First-principles data

| formula | symmetry | case | experimental value | functional | remark | result |
|---|---|---|---|---|---|---|
| Al6TaTi | No. 123 | Pb_Al defect (next to 8 Al and 4 Ta), 1 in 24 | - | r²SCAN | doubtful: it includes the strain energy of another functional's geometry | energy of substitution 2.6 eV |
| Al2InGa3Sb6 | Cm | - | - | PET-MAD-S 1.6+D3(BJ) (machine-learned potential) | - | formation enthalpy -0.2 eV atom⁻¹ |
| GaAlO3 | R-3 | Sn substituting for Al, 1 in 8 | - | PBE | - | energy of substitution 6.2 eV |
| Cd3Ca | - | (111)-oriented slab, about 13 Å thick, with La for the outermost Ca | - | revPBE | - | workfunction 2.8 eV |
| β-GaS | P63/mmc | sheet, 1 layer | bulk GaS (hexagonal layered, P63/mmc): smallest direct gap 3.1 eV | PBE+D3(BJ) | - | theoretical lowest direct band-gap energy E_dir 2.692 eV |
| SiGe | No. 225 | - | - | GFN1-xTB (tight binding) | - | Voigt–Reuss–Hill shear modulus 42.27 GPa; E_VRH 112.4 GPa; elastic constant C11 186.4 GPa; elastic constant C12 71.53 GPa; elastic constant C44 34.37 GPa; Poisson's ratio (Hill) 0.329 |
| BN | No. 187 | two-dimensional (2D) nanosheet, 3 layers | BN (cubic, F-43m): electron affinity -0.3 eV | LDA | - | electron affinity 1.7 eV |
| CdMgSe2 | No. 160 | - | - | r²SCAN | - | theoretical energy band gap 1.9 eV |
| ZnMgGe2O6 | No. 146 | H_O defect (3-fold site), 1 in 24 | - | SevenNet-l3i5+D3(BJ) (machine-learned potential) | - | energy of substitution 4.6 eV |
| GeSiO4 | No. 65 | - | - | vdW-DF | - | atomic volume 9 Å³ per atom |
| TiO2 | - | (001)-oriented slab, about 9 Å thick, with Se for the outermost O | - | HSE06 | - | electron affinity 4.5 eV |
| SnNiCu2 | No. 11 | (010) slab, 8.6 Å film | - | AM05 | - | E_surf 1.4 J m-2 |
| GaSbTe3 | No. 160 | Pb_Ga defect, 25% Pb | - | PBE+D3(BJ) | - | electronic density of states near the Fermi level (within about 0.4 eV) 0.416 states/eV per atom |
| PbSb2O6-type SrSb2O6 | No. 162 | (11-20) slab, 10.7 Å film | - | PBE | - | E_surf 1.1 J m-2 |
| In4Se3S | C2/m | sheet, 1 layer | - | PET-OMAD-S+D3(BJ) (machine-learned potential) | - | formation enthalpy -0.4 eV atom⁻¹ |
| Ga4PAs3 | No. 160 | Si_Ga defect (site 4 of 4), under -0.5% of biaxial strain in the (0001) plane ({111} on the underlying cubic axes), 1 in 16 | - | r²SCAN | doubtful: it includes the strain energy of another functional's geometry | energy of substitution 1.6 eV |
| ZnCd4Te5 | No. 160 | (11-20) slab, 9.1 Å film | - | HSE06 | - | electron affinity 3.6 eV |
| Ga4Mn | No. 229 | neutral Ga_Mn defect, 30-atom cell, Mn-rich | - | PBE | - | E_form 3.9 eV |
| In2GaP2As | Imm2 | - | - | PBE0@PBE | - | theoretical energy band gap 1.8 eV |
| CoCuAl2 | Pmn21 | - | - | LDA | - | theoretical energy band gap 0.0 eV |
| ZrSiSe | No. 129 | - | - | PBEsol | - | formation enthalpy -1.2 eV atom⁻¹ |
| MoSi2-type Ni2Ta | - | (110) slab, 4.5 Å film | - | PBE | - | ⟨dNN⟩ 2.448 Å; extent of the slab's atomic coordinates along the surface normal 2.178 Å; minimum interatomic distance 2.448 Å |
| TiSc2SiO7 | No. 8 | - | - | GW (G₀W₀@PBEsol) | - | theoretical energy band gap 6.5 eV |
| Cs2PbO3 | Cmcm | N substituting for O (3-fold site), 5.56% N | - | PBEsol | - | net μ_spin per cell 1 Bohr magnetons; maximum site-projected spin moment 0.596 Bohr magnetons |
| AlGaAs2 | No. 31 | (100) slab, 6.1 Å film | - | r²SCAN | - | IP 5.5 eV |
| SnSiO4 | C2221 | - | - | PBEsol | - | theoretical energy band gap 3.0 eV |
| alpha-WSi2 | - | (001) slab, 15.6 Å film | - | PBE | - | E_surf 2.5 J m-2 |
| PtSnS4 | No. 156 | N_S defect (site 2 of 4), 25% N | - | TASK | doubtful: the moment doesn't fit the electron count, so bands are partly filled on this k-mesh | net μ_spin per cell 0.500 Bohr magnetons; maximum site-projected spin moment 0.167 Bohr magnetons |
| β-Ge3N4 | P63/m | (0001) surface, 6.2 Å film | - | PBEsol | - | IP 6.3 eV |
| PtCoGeSi | No. 4 | (100) slab, 8.9 Å film | - | PBEsol | - | ⟨dNN⟩ 2.344 Å; extent of the slab's atomic coordinates along the surface normal 7.486 Å; minimum interatomic distance 2.268 Å |
| Ge7SeTe6 | No. 146 | neutral Ge_Te defect (site 2 of 2), 28-atom cell | - | AM05 | - | theoretical max. energy gap near EF 0.329 eV; theoretical energy of the lowest unoccupied state relative to the highest occupied state 0.000 eV |
| Na2LiGaAs2 | Cmce | - | - | HSE06@PBE | - | theoretical max. energy gap near EF 1.283 eV; theoretical energy of the lowest unoccupied state relative to the highest occupied state 1.283 eV |